Simulation summary

Calculations on tetragonal Au₂ScSb in P4/mmm, tetragonal with DFT-r2SCAN yield a nearest neighbours (Au–Au) of 2.93 Å and a nearest neighbours (Sc–Sb) of 2.93 Å. Calculations on monoclinic YBaF₅ in P2₁/m, monoclinic with DFT-r2SCAN yield a volume of 16.3 Å³ per atom. Calculations on tetragonal Ga₄Au₃PtLa₂ in P4̄m2, tetragonal with DFT-r2SCAN yield a mean Bader charge (La) of 1.66 e, a mean Bader charge (Pt) of -1.12 e, a mean Bader charge (Au) of -1.20 e and a mean Bader charge (Ga) of 0.35 e. With DFT-r2SCAN, we obtain for Zr3Co2Si4 in C2/m a mean Bader basin volume (Zr) of 13.9 Å³, a mean Bader basin volume (Co) of 13.7 Å³ and a mean Bader basin volume (Si) of 17.2 Å³. With DFT-HSE06, we obtain for triclinic MnCaLi₂Cl₈ in P1̄, triclinic a sizes of the largest moments within atomic spheres (Mn) of 3.17 μB. Calculations on tetragonal In₂ZnPt₉ in P4/mmm, tetragonal with DFT-r2SCAN yield a bulk modulus of 225 GPa. Calculations on tetragonal Pt₄La₂As₃P in P4̄m2, tetragonal with DFT-r2SCAN yield an interband ε2 (0.5 eV) of 43, an interband ε2 (0.75 eV) of 35, an interband ε2 (1 eV) of 31, an interband ε2 (1.25 eV) of 23, an interband ε2 (1.5 eV) of 14 and an interband ε2 (2 eV) of 14. With DFT-r2SCAN, we obtain for hexagonal sodium zinc arsenate (NaZnAsO₄) in P6₃, hexagonal an elastic constant (C11) of 97.4 GPa, an elastic constant (C12) of 45.3 GPa, an elastic constant (C13) of 18.1 GPa, an elastic constant (C33) of 55.9 GPa and an elastic constant (C44) of 20.8 GPa. With r2SCAN+U, we obtain for triclinic VW₃P₆O₂₄ in P1, triclinic a nearest neighbours (P–O) of 1.48 Å, a nearest neighbours (W–O) of 1.88 Å and a nearest neighbours (V–O) of 1.97 Å. Calculations on NaTi2(PO4)3 in R-3c with DFT-r2SCAN yield a gap slope with pressure of 27.6 meV/GPa, a calculated gap slope with log volume of -3.14 eV, a calculated least direct gap slope with log volume of -2.64 eV and a hydrostatic bulk modulus of 114 GPa. With DFT-r2SCAN, we obtain for tetragonal Ga₈CoMg₂ in P4/mmm, tetragonal a states at the Fermi level of 0.35 per eV per atom. Calculations on rhombohedral Sm₃CeRb₃S₈ in R3̄m, rhombohedral with r2SCAN+rVV10 yield an electrons per atom (filled shells, Rb 4p) of 6.0, a band centre from the valence band top (filled shells, Rb 4p) of -9.80 eV, an electrons per atom (filled shells, Ce 5d) of 2.1, an electrons per atom (filled shells, Ce 4f) of 1.0, a band centre from the valence band top (filled shells, Ce 4f) of -0.48 eV and an electrons per atom (filled shells, Sm 5d) of 1.8.